transition-state theory on r²SCAN+rVV10 (no better than guessing on published processes) run on bare W(110) against amorphous Si₃N₄ having 4.3 NH₂ and 4.3 NH sites per nm², initial uptake of dichlorobis(cyclopentadienyl)hafnium after the inhibitor acetic acid (100 Pa; a full layer wherever it stays), gas-phase precursor at a pressure of 10 Pa (remark: this method missed its lab check on sticking probabilities; first steps on ideal surfaces, not a film's selectivity; one patch of a glass that a learned potential made; the limits are for a further step that takes 1 s or no time; the reference surface relaxed to a lower form; the slab has a lower form; this approach missed its lab check on selectivity; uptake on Si3N4 is rough; uptake on W(110) may be too low) finished: lower limit of log10 of the uptake rate on W(110) over that on Si3N4 (150 °C) = -37.5, lower limit of log10 of the uptake rate on W(110) over that on Si3N4 (250 °C) = -30.2, lower limit of log10 of the uptake rate on W(110) over that on Si3N4 (350 °C) = -25.3, upper limit of log10 of the uptake rate on W(110) over that on Si3N4 (150 °C) = -24.5, upper limit of log10 of the uptake rate on W(110) over that on Si3N4 (250 °C) = -19.7, upper limit of log10 of the uptake rate on W(110) over that on Si3N4 (350 °C) = -16.4